DFT results

Ca10O26P6 (space group P-3, #147) by DFT (r2SCAN) => first-order pressure coefficient of the electronic gap 32.7 meV/GPa, calculated V(dE_g/dV) -3.09 eV, calculated volume deformation potential of the minimum direct band gap -3.16 eV, bulk modulus −V(∂P/∂V) 94.5 GPa
Bi3RbS5 (space group Pnma, #62) by r2SCAN+rVV10 => first-order pressure coefficient of the electronic gap 4.3 meV/GPa, calculated V(dE_g/dV) -0.15 eV, calculated volume deformation potential of the minimum direct band gap 0.14 eV, bulk modulus −V(∂P/∂V) 35.2 GPa
FeK2P2S6 (space group P2_1/c, #14) by DFT (r2SCAN) => first-order pressure coefficient of the electronic gap -7.8 meV/GPa, calculated V(dE_g/dV) 0.11 eV, calculated volume deformation potential of the minimum direct band gap 0.08 eV, logarithmic derivative of the magnetic moment with respect to volume 0.00, bulk modulus −V(∂P/∂V) 14.7 GPa
Ca2O6ScW (space group C2/m, #12) by r2SCAN+U => first-order pressure coefficient of the electronic gap -7.2 meV/GPa, calculated V(dE_g/dV) 1.19 eV, calculated volume deformation potential of the minimum direct band gap 1.02 eV, logarithmic derivative of the magnetic moment with respect to volume 0.26, bulk modulus −V(∂P/∂V) 167 GPa